With DFT (r2SCAN), we obtain for SrSiN2 (I-42d) a direction-averaged hole mass mh (harmonic mean) of 1.255 m0.

With hybrid DFT (HSE06), we obtain for Ba2LuPO6 (Fm-3m) (remark: doubtful) a direction-averaged hole mass mh (harmonic mean) of 1.651 m0.